Computed values

| Formula | Symmetry | System | Method | Remark | Fermi contact term for ⁶⁹Ga [MHz] | Ga-69 dipolar hyperfine constant A<sub>dip</sub> (A∥ = A<sub>iso</sub> + 2A_dip) [MHz] |
|---|---|---|---|---|---|---|
| zinc-blende GaP | - | Cd<sub>Ga</sub>–v<sub>P</sub> pair, charge +1, spin 1/2, about Cs symmetry, nucleus: Ga with 3 P at 2.31 to 2.32 Å, 4.3 Å from the atom with the most spin | DD-PBE0 on HSE06 geometries | this charge is never the stable one; the isotropic part lacks core polarization | 27.8 | 24.4 |
| alpha-GaN | - | Sc<sub>Ga</sub>–N<sub>i</sub> pair, charge +1, spin 1, about Cs symmetry, nucleus: Ga with 4 N at 1.95 to 1.96 Å, 3.62 Å from the atom with the most spin | r²SCAN on HSE06 geometries | the isotropic part lacks core polarization; in a test radical the isotropic part was over 25% off the all-electron value | -5.74 | 0.45 |
| zinc-blende GaAs | F-43m | interstitial W, charge +2, spin 1, about C3v symmetry, nucleus: Ga with 4 As at 2.38 to 2.53 Å and 1 W at 2.69 Å, 2.69 Å from the atom with the most spin, mean of 3 alike | DD-PBE0 on HSE06 geometries | the isotropic part lacks core polarization | -42.9 | -1.38 |
| beta-Ga2O3 | C2/m | Li on Ga's site next to Si on Ga's site, charge +1, spin 1, on the Ga site with 4 O at a mean 1.84 Å and the Ga site with 4 O at a mean 1.84 Å, about C1 symmetry, nucleus: Ga with 6 O at 1.91 to 2.09 Å, 2.0 Å from the atom with the most spin | PBEsol on HSE06 geometries | the isotropic part lacks core polarization | -41.8 | -0.25 |